Q: What does r²SCAN+U give for tetragonal Ni(VO)2(PO4)2·4H2O in I4/m?
A: The rms displacement along one axis at 298 K (Ni) is 0.101 Å, the rms displacement along one axis at 298 K (V) is 0.071 Å, the rms displacement along one axis at 298 K (H) is 0.175 Å, the rms displacement along one axis at 298 K (P) is 0.074 Å and the rms displacement along one axis at 298 K (O) is 0.107 Å.

Q: What does r²SCAN+SOC give for p-type transport in high-temperature barium metasilicate (remark: The holes are so heavy that they may hop rather than move in bands, which the calculation assumes)?
A: The Seebeck coefficient at 900 K (doping 1e+18 per cm³) is 862 μV/K, the Seebeck coefficient at 900 K (doping 1e+19 per cm³) is 664 μV/K, the Seebeck coefficient at 900 K (doping 1e+20 per cm³) is 465 μV/K and the Seebeck coefficient at 900 K (doping 1e+21 per cm³) is 267 μV/K.

Task: estimate the r²SCAN+rVV10 result for MnInAlTe4 in I-4.
Answer: vibrational free energy (50 K) 24 meV/atom, vibrational free energy (100 K) 17 meV/atom, vibrational free energy (200 K) -10 meV/atom, vibrational free energy (298 K) -48 meV/atom, vibrational free energy (600 K) -209 meV/atom and vibrational free energy (1000 K) -481 meV/atom

Task: estimate the HSE06 result for the Sc 2p3/2 core level of tetragonal ScCu2Si2 in I4/mmm.
Answer: binding energy from the Fermi level 398.71 eV